Simulation summary

PBEsol run on Ga2AlBi3 (I-4m2) finished: V/N = 31.8 Å3/atom
rev-vdW-DF2 run on PdAu (Pm-3m), (110) surface, 9.1 Å film finished: work function = 5.58 eV
PBE+D3(BJ) run on MoVS3Te (Pm), sheet, 2 layers (remark: doubtful) finished: work function = 5.73 eV
AM05 run on In6NP5 (P2, #3), neutral In vacancy (next to 1 N), supercell size: 24 atoms, reference: pure elements (remark: doubtful: it includes the strain energy of another functional's geometry) finished: formation energy = 4.18 eV